DFT results

## Al3 Ga1 O4 in C2, +2% biaxial strain in the (001) plane
DFT (r2SCAN) results
atomic volume: 13 Å^3/atom